Simulation summary

[r2SCAN+rVV10] RaCd2As2 (P-3m1): conduction-band effective mass = 0.05 m₀
[HSEsol] PbF3 (Fm-3m, cubic): conduction-band effective mass = 0.47 m₀
[rev-vdW-DF2] HfS2Cl2 (C2/m): conduction-band effective mass = 1.02 m₀
[vdW-DF2] MgLaCuAsP (Cm) (remark: doubtful): conduction-band effective mass = 0.54 m₀
[r2SCAN meta-GGA] K2AuCoO4 (Amm2, orthorhombic) (remark: doubtful): conduction-band effective mass = 4.46 m₀
[HLE16] KLiCrO4 (I-4) (remark: doubtful): conduction-band effective mass = 8.63 m₀
[DFT-LDA] Ba2GeO2Te2 (P21/m): conduction-band effective mass = 0.23 m₀
[r2SCAN meta-GGA] MgAl2GeN4 (I-42m, tetragonal): conduction-band effective mass = 0.33 m₀